First-principles data

Task: estimate the r²SCAN result for Zr on Hf's site in monoclinic HfO2 (space group P21/c) (net spin 0 μB at charge 0 and 1 μB at charge -1) (remark: one charge would lose its carrier to a band; such energies were too low in their lab check).
Answer: vertical absorption energy for exciting an electron from the defect at charge -1 to the conduction band 0.46 eV